Simulation summary

We ran SevenNet-0 (machine-learned potential) on ZnMgGe<sub>2</sub>O<sub>6</sub> (#146) and found that its shear modulus (Hill average) is 65.90 GPa, its Young's modulus (Hill average) is 174.3 GPa, its elastic constant C11 is 316.7 GPa, its elastic constant C12 is 140.4 GPa, its elastic constant C13 is 85.08 GPa and its elastic constant C33 is 246.6 GPa.
When SnZrCaPbO<sub>6</sub> (#216) is calculated with vdW-DF-C09, the calculated smallest direct gap is 3.148 eV.
We ran DFT-PBEsol on MoW<sub>3</sub>O<sub>12</sub> (#107) (+1.6% [001] uniaxial strain, lateral dimensions fixed) and found that its energy relative to the unstrained cell is 1.676 meV/atom and its uniaxial stress, positive in tension is 2.662 GPa.
We ran DFT-r2SCAN on Se<sub>3</sub>O<sub>4</sub> (#47) and found that its density of states within about 0.4 eV of the Fermi level is 0.150 states/eV per atom.
We ran AM05 on Zn2SSe (P3m1) (+2% biaxial strain in the (11-20) plane) and found that its calculated band gap is 1.14 eV.
We ran DFT-PBE on Li<sub>2</sub>SbOF<sub>5</sub> (#144) (-1.6% (0001) biaxial strain) and found that its lattice constant a is 5.010 Å, its lattice constant c is 13.96 Å, its density is 4.048 g/cm³, its mean distance to the nearest neighbour is 1.932 Å, its shortest distance from O to its first shell of neighbours is 1.850 Å and its longest distance from O to its first shell of neighbours is 1.900 Å.
When Zr3CN2 (P-3m1) (+1.5% uniaxial strain along [1-100]) is calculated with DFT-PBEsol, the volume is 12.2 Å³/atom.
When NiCoCaP<sub>2</sub> (#119) (+3.6% axial strain in the [001] direction) is calculated with CHGNet 0.3.0 (machine-learned potential), the energy relative to the unstrained cell is 2.779 meV/atom and the uniaxial stress, positive in tension is 1.423 GPa.